Calculated properties

MACE-MPA-0 (machine-learned potential) predicts that hexagonal zinc telluride [P63mc, no. 186] has a compression modulus of 47 GPa. Experimentally, ZnTe (zincblende, F-43m) has a bulk modulus of 51 GPa.